First-principles data

When the recoil ejection of HfF3 from the surface of fluorinated m-HfO₂(001) (7.6 bridging F nm⁻²), further modified with 0.9 nm⁻² of O each replaced by 2 F (23.94 eV recoil along the outward surface normal applied to HfF₃ as a unit, bridging ligands included, 4 Hf-O and 3 F-Hf surface bonds, Hf 2.30 Å beneath the topmost atom, 1.06 nm² supercell, T = 0 K, single MD trajectory, fragment taken as the kicked atoms with any ligands carried along, less any that detached) is calculated with r²SCAN molecular dynamics (remark: may be off, as the trajectory didn't conserve energy well), the E_⊥ of the departing fragment at 13.29 fs is 20.70 eV, the E_⊥ of the departing fragment at 26.16 fs is 16.42 eV, the E_⊥ of the departing fragment at 39.89 fs is 13.44 eV, the E_⊥ of the departing fragment at 54.9 fs is 11.18 eV, the E_⊥ of the departing fragment at 72.59 fs is 9.12 eV and the E_⊥ of the departing fragment at 90.39 fs is 8.29 eV.